Simulation summary

We ran r²SCAN+rVV10 on YRh2As (Pnma, no. 62) and found that its net spin moment is 0.00 μ_B/atom. We ran DFT-r2SCAN on BSb (P63mc) and found that its net spin moment is 0.00 μ_B/atom.